First-principles data

Calculations on MgSb2Se4 in Cmc21 with r²SCAN+rVV10 yield a volume of 26.9 Å³ per atom.
With r²SCAN+rVV10, we obtain for orthorhombic Ta₂FeS₅ in No. 63 a nearest neighbours (Fe–S) of 2.21 Å and a nearest neighbours (Ta–S) of 2.44 Å.
Calculations on monoclinic CdSrK₂F₆ in No. 14 with r²SCAN yield a formation energy of -3.18 eV per atom.
Calculations on trigonal Ni₃₁Si₁₂ in No. 150 with r²SCAN yield a states at the Fermi level per eV per atom of its element (Ni 3d) of 0.60 and a states at the Fermi level per eV per atom of its element (Si 3p) of 0.28.
Calculations on Ca2GaVO6 in P21/c with r²SCAN yield a mean Bader basin volume (Ca) of 11.1 Å³, a mean Bader basin volume (Ga) of 6.7 Å³, a mean Bader basin volume (V) of 6.1 Å³ and a mean Bader basin volume (O) of 12.0 Å³.
Calculations on orthorhombic PaFeBa₂S₅ in No. 36 with r²SCAN+rVV10 yield a volume of 25.4 Å³ per atom.
With r²SCAN, we obtain for hexagonal RuVAs in No. 189 a resistivity times mean free path along worst axis of 37.1 ×10⁻¹⁶ Ω m².
With r²SCAN, we obtain for CoPdGe4 in R-3m a wavelength (dip in reflectance) of 520 nm and a reflectance (dip in reflectance) of 48 %.
With r²SCAN, we obtain for tetragonal Al₄Pt₃MgLa₂ in No. 115 an electrons per atom (filled shells, Al 3p) of 2.3 and a band centre from the Fermi level (filled shells, Al 3p) of -2.79 eV.
With r²SCAN+U, we obtain for triclinic Fe₂NbV₃P₆O₂₄ in No. 1 an elastic constant (C44) of 59.5 GPa, an elastic constant (C55) of 53.4 GPa, an elastic constant (C66) of 51.5 GPa, an elastic constant (C14) of -6.0 GPa, an elastic constant (C15) of -9.6 GPa and an elastic constant (C16) of -6.3 GPa.
Calculations on SrPt3Au2 in P6/mmm with r²SCAN yield a nearest neighbours (Pt–Au) of 2.75 Å, a nearest neighbours (Pt–Pt) of 2.75 Å and a nearest neighbours (Sr–Au) of 3.17 Å.
With r²SCAN, we obtain for Fe2NiB2 in P4/mbm a permittivity at 633 nm (ε1) of 1.1 and a permittivity at 633 nm (ε2) of 20.